Computed values

LAK on r2SCAN geometries predicts that an O atom (bonded to 2 Ga and 1 Zn at 1.82 to 1.94 Å) in amorphous InGaZnO4 of low density (5.24 g/cm³) (defect-free, quenched sample 8) (remark: such values missed their lab check; a learned potential made the glass) has a nuclear quadrupole coupling constant C_Q of ¹⁷O of 5.64 MHz.